[r²SCAN+rVV10] bilayer of GaSe-type GaInS2 (S-In-Ga-S from the bottom) on GaSe-type GaInS2 (S-Ga-In-S from the bottom) sliding from AbbA BccB to AbbA CaaC stacking, stacking sequence read from the bottom up, capital letters denote anions (remark: not checked against measurements; the shear stress is rough): peak interlayer shear stress = 281 MPa
[BEEF-vdW on rev-vdW-DF2 geometries] adsorbate-free Ir(111) surface, ordered monolayer of the thiol C2H6S (R-SH → RS* + ½ H2, R = ethyl), molecules packed at 3.93 per nm², 1 to a cell (remark: not checked against measurements; a thicker slab probably binds a little more strongly): reaction energy per molecule (from the uncoated surface and the gas, negative if favourable) = -1.40 eV
[HSE06 ΔSCF on r²SCAN+rVV10 geometries] OH-covered β-Ga2O3(010) (terminal hydroxyl density 5.8 nm⁻², bridging hydroxyl density 5.8 nm⁻²), N atom (in C11H25HfN3; bonded to 2 C and Hf) of reacted HfCp(NMe2)3 (turned into C11H25HfN3 (with H2 from the slab, on O)), surface coverage 0.73 nm⁻² (remark: its lab check passed, but had no case like this; other products may be lower): core-level N 1s binding energy (from the vacuum level of the adsorbate-free surface, calibrated to one measured line) = 403.12 eV
[binary-encounter-Bethe (BEB) theory on G0W0 levels//ωB97X-D3(BJ)] gaseous Zn(Me-amd), name: (N,N'-dimethylacetamidinato)zinc (remark: not checked against measurements): total electron-impact ionization cross section at 8 eV = 0.252 Å², total electron-impact ionization cross section at 10 eV = 0.998 Å², total electron-impact ionization cross section at 12 eV = 1.94 Å², total electron-impact ionization cross section at 15 eV = 3.69 Å², total electron-impact ionization cross section at 20 eV = 7.41 Å², total electron-impact ionization cross section at 30 eV = 12.8 Å²
[RPBE//rev-vdW-DF2] the reaction SiCl4* → SiCl3* + Cl* on Si-terminated NbSi2(10-12) precovered with 13.7 Si per nm², 1.53 nm² cell (remark: the layer has a lower arrangement that the search missed; it binds differently on the clean surface): energy of the transition state less that on the clean surface, both relative to the gas = -0.14 eV
[HSE06 on r²SCAN geometries] indium gallium oxide (amorphous, 1 In per 5 Ga), O atom (bonded to 1 In and 2 Ga at 1.84 to 2.05 Å), no defects, quench #5 (remark: such values missed their lab check; a learned potential made the glass): quadrupole coupling C_Q of ¹⁷O = 5.69 MHz
[rev-vdW-DF2] elementary step AlCl* → Al* + Cl* on the Al-terminated (100) surface of NiAl (remark: this method missed its lab check): activation barrier from the adsorbed reactant = 0.47 eV, energy of the transition state relative to the gas-phase reactant = -2.17 eV
[r²SCAN+rVV10//rev-vdW-DF2] Al(CH3)2* on Al-terminated RuAl(100) precovered by CO* at 11.2 nm⁻², 1.07 nm² surface supercell (remark: the same calculation in rev-vdW-DF2 missed its lab check on clean surfaces; the layer rearranges into a higher form than its reference, and a lower one may exist; an adsorbed state may be short-lived; it binds differently on the clean surface): change in adsorption energy from the clean surface (positive if weaker) = 1.05 eV
[HSE] c-BP, substitutional K on the B site (remark: not converged with the cell's size): zero phonon line (hole capture at charge -1) = 1.13 eV
[HSE06 ΔSCF on r²SCAN+rVV10 geometries] ZrO2(-111) (monoclinic, hydroxylated, bridging OH at 4.5 nm⁻²), N atom (in C7H12NOZr; bonded to 2 C and Zr, and to Zr of the surface) of the adsorbed product of the step O-Zr(C5H5)(NMe2)2* + H2O → O-Zr(C5H5)(NMe2)(OH)* + HNMe2 (earlier: ZrCp(NMe2)3 binds at O-H and loses NMe2 as HNMe2), surface coverage 0.75 nm⁻² (remark: not checked against measurements; the product may have lower forms): core-level N 1s binding-energy shift (relative to N bonded to 2 C and Zr in gaseous ZrCp(NMe2)3, a mean over 3 such atoms) = -0.07 eV
[r²SCAN ΔSCF] α-quartz SiO2, substitutional Ge on the Si site neighboring a Cu interstitial defect, charge +1, atom: Ge with 4 O at 1.71 to 1.79 Å, part of the defect (remark: such values missed their lab check): core-level Ge 2p binding-energy shift (relative to Ge on Si's site at charge 0) = 1.18 eV, initial-state part of the Ge 2p shift (relative to Ge on Si's site at charge 0) = 1.27 eV, final-state (screening) part of the Ge 2p shift (relative to Ge on Si's site at charge 0) = -0.09 eV
[PBEsol on r²SCAN geometries] MoP in P-6m2, dissolved In, rich limits set by the pure elements or spontaneous vacancies, ignoring other compounds (remark: the same calculation in r2SCAN missed its lab check): equilibrium activation energy of diffusion by P vacancies, from its most stable site (Mo-rich) = 3.57 eV, equilibrium activation energy of diffusion by P vacancies, from its most stable site (P-rich) = 5.96 eV
[DD-PBE0 on HSE06 geometries] hexagonal La2O3, substitutional Sn on the La site, charge -2, spin 1/2, about C1 symmetry, nucleus: La with 7 O at 2.34 to 3.05 Å, 3.67 Å from the atom with the most spin (remark: this charge is never the stable one; the isotropic part lacks core polarization): isotropic ¹³⁹La hyperfine coupling a = 23.8 MHz, axial ¹³⁹La hyperfine coupling b (A∥ = a + 2b) = 4.78 MHz
[PBE0-D3(BJ) on r²SCAN+rVV10 geometries] glassy GeS2, reaction Ge-S + H2S → Ge-SH + H-S of one molecule with one Ge-S bond, for one 2.42 Å Ge–S bond selected for low product energy, attacked Ge coordinated by 2 S, leaving S by 2 Ge, Ge–S–Ge angle 89° (remark: the same calculation in r2SCAN+rVV10 missed its lab check on reaction energies; a learned potential made the glass; other bonds change too; the search may have missed a lower form): reaction energy (from the free gas and the empty glass, negative if favourable) = -0.29 eV
[r²SCAN+rVV10//rev-vdW-DF2] the reaction CH3CH2I* → CH2CH2I* + H* on Mo(110) precovered with 5.3 I per nm², 1.12 nm² cell (remark: the same calculation in rev-vdW-DF2 missed its lab check on clean surfaces' barriers; the layer rearranges into a higher form than its reference, and a lower one may exist; the barrier may be too high, as the path starts above the reactants' lowest state; the saddle is mainly another motion than the bond's breaking; further bonds break past the saddle): reverse activation barrier from the separately adsorbed products = 0.29 eV
[LC-ωPBE-D3(BJ)/SMD//B3LYP-D4] Ge–Si oxidation by H2SO5(aq) in SiGe modeled as the GeH2(OH)-SiH3 cluster, 3 additional explicit waters, 1 M preassociated etchant, alternative (not the lowest) path, one-step oxidation (remark: this method missed its lab check; ωB97M-V's barriers for Ge and SiGe are far above those from measured etch rates): Gibbs energy barrier at 25 °C (largest rise from the reactants or any minimum reached first) = 100.8 kJ/mol
[LC-ωPBE-D3(BJ)/SMD//B3LYP-D4] aqueous oxidation of the Ge-Si bond of GeH2-Si on an edge of a ten-atom cage cut from silicon and capped with H, as on a (100) face, with Si elsewhere (a cluster model of SiGe) by H2O2, 3 additional explicit water molecules, 1 M etchant, single-step oxidation, alternative to the lowest pathway found (remark: this method missed its lab check; ωB97M-V's barriers for Ge and SiGe are far above those from measured etch rates): Gibbs energy barrier at 25 °C (largest rise from the reactants or any minimum reached first) = 175.7 kJ/mol
[rev-vdW-DF2] SiBrI3* → SiI3* + Br* on the Si/Ti-terminated C54-TiSi2(131) surface (lattice parameters a < b < c) (remark: this method missed its lab check; it probably has a faster way to split; only an estimate, as no saddle converged; a reactant or product has no intact minimum): energy of the transition state relative to the gas-phase reactant = -2.88 eV
[HSE] HfZrO4 in Pc, Ge on Hf's site, net spin 1 μB at charge +1 and 0 μB at charge 0 (remark: such values missed their lab check): effective phonon energy (charge +1, along the +1/0 configuration coordinate) = 27 meV, relaxation energy (charge 0, from the geometry of charge +1) = 1.54 eV, Huang Rhys factor (charge 0, from the geometry of charge +1) = 45, effective phonon energy (charge 0, along the +1/0 configuration coordinate) = 31 meV, emission width at 0 K (electron capture at charge +1) = 0.58 eV
[r²SCAN+rVV10] bare Cu(100), surface Cu atom (bonded to 8 Cu, and to C of the adsorbate; 0.1 Å above the adsorbate-free surface's top heavy atom; one of 2 alike) beside the adsorbed product of the step ZnEt2 → ZnEt* + Et*, coverage 0.99 per nm² (remark: the product may have lower forms): shortest bond length Cu-Cu = 2.44 Å, longest bond length Cu-Cu = 2.56 Å, bond length Cu-C (to the adsorbate) = 2.14 Å
[LAK on r²SCAN geometries] indium zinc oxide (amorphous, 1 In per 5 Zn), O atom (neighbours Zn at 1.94 Å (which has 4 O), Zn at 2.02 Å (4 O), In at 2.11 Å (5 O), In at 2.31 Å (5 O); 2.4 Å from the defect) at an O vacancy (charge +2; the missing O was bonded to 2 In and 2 Zn; nearest metals Zn at 2.3 Å, Zn at 2.4 Å, In at 2.4 Å, In at 2.7 Å and Zn at 2.9 Å) (remark: such values missed their lab check; a learned potential made the glass): quadrupole coupling C_Q of ¹⁷O = -1.76 MHz, field-gradient asymmetry η = 0.20
[r²SCAN on HSE06 geometries] α-Al2O3 in R-3c, Cl on O's site next to Ge on Al's site, charge -1, spin 1/2, about C1 symmetry, nucleus: O with 3 Al at 1.78 to 1.88 Å, 2.87 Å from the atom with the most spin (remark: in a test radical the isotropic part was over 25% off the all-electron value): isotropic ¹⁷O hyperfine coupling a = -13.2 MHz, axial ¹⁷O hyperfine coupling b (A∥ = a + 2b) = -3.03 MHz
[ωB97X-D3(BJ)] product complex (PC) for the ligand exchange Pt(CH3)F5(g) + Al(CH3)3(g) → Pt(CH3)2F4(g) + Al(CH3)2F(g), multiplicity = 3 (remark: a species has a lower, rearranged form; a species is a high-lying triplet, not what would really form): entropy at 298 K and 1 bar relative to the separated reactants = -165.2 J/(mol K)
[HSE] V_N–OH complex near the Si3N4/Si(001) interface, located in Si, interface 1 at a distance of 0.1 Å (remark: one site in one model; the passivant doesn't stay bonded at the defect; this method missed its lab check): isotropic Si-29 hyperfine coupling of the atom with the most spin (charge state -1) = -315.9 MHz
[r²SCAN+rVV10] W monomer on Ru(0001) with a quarter of the first-layer atoms replaced by Pt (remark: not checked against measurements; the added element's arrangement is assumed): hopping diffusion barrier in the easiest direction = 1.327 eV
[PBE0-D3(BJ)/SMD//B3LYP-D4] Si–Si bond cleavage in the SiGe cluster model Si(OH)3-Si(SiH3)(GeH3)2 by HF2⁻ in aqueous solution, extra explicit waters: 3, etchant: 1 M, mechanism: associative (remark: this method missed its lab check): Gibbs energy barrier at 25 °C (largest rise from the reactants or any minimum reached first) = 56.7 kJ/mol, log10 of the Eyring rate per bond in s⁻¹ (25 °C, 1 mol/L of etchant) = 2.9
[PBE0-D3(BJ)] the gas-phase reaction [ZnH(OMe)]2 → 2 ZnH(OMe) (remark: not checked against measurements): reaction entropy at 298 K and 1 bar = 167 J/(mol K)
[DD-RSH-CAM] zinc-blende ZnS in F-43m, substitutional Li on the Zn site: distance from the Li atom to its nearest neighbour, S (charge +1) = 2.22 Å, displacement of the Li atom from the lattice site (charge +1) = 0.58 Å, distance from the Li atom to its nearest neighbour, S (charge -1) = 2.31 Å, displacement of the Li atom from the lattice site (charge -1) = 0.04 Å
[r²SCAN] In vacancy near the interface of pseudomorphic In0.5Ga0.5As on InP(001), 6.7 Å into the InP from interface 1, at a site bonded to 4 P, Fermi level at the VBM of In0.5Ga0.5As, against tetragonal In (remark: one site in one model; the defect moves or rebonds away from this site; not checked against measurements): formation energy (charge +3) = 4.04 eV, formation energy (charge +1) = 3.28 eV, formation energy (charge 0) = 3.85 eV
[r²SCAN] cuprite Cu2O, substitutional Cl on the O site neighboring a H interstitial defect, q = -2 (remark: such values missed their lab check, which had only other elements): initial-state Cu 2p binding-energy shift from the perfect crystal (mean over 2 atoms 4.2 Å from the defect's centre) = -1.33 eV, initial-state Cu 2p binding-energy shift from the perfect crystal (mean over 2 atoms 4.4 Å from the defect's centre) = -0.83 eV, initial-state Cu 2p binding-energy shift from the perfect crystal (mean over 2 atoms 4.5 Å from the defect's centre) = -1.33 eV
[r²SCAN on r²SCAN+rVV10 geometries] hexagonal 2H-WSe2 (P63/mmc) with W sites 4.17% occupied by V (6.7×10²⁰ dopants/cm³), layered bulk crystal, periodic neutral dopants, pristine r2SCAN+rVV10 cell, no SOC (remark: not checked against measurements): band velocity relative to the undoped band's (corrected for the array's band folding, at the Fermi surface) = 0.92, spectral weight kept by the unfolded band (at the Fermi surface) = 81 %, share of the band on V (at the Fermi surface) = 14 %, share of the band on the replaced atom before doping (at the Fermi surface) = 3.1 %
[r²SCAN+rVV10] tetragonal polymorph of Hf0.5Zr0.5O2 (P42/nmc) with 6.25% of its cation sites taken by Y and 3.12% by W, fully relaxed Zr15Hf14Y2WO64 supercell, one special quasi-random structure (remark: this method missed its lab check): energy relative to the polar Pca21 phase = 28.1 meV per formula unit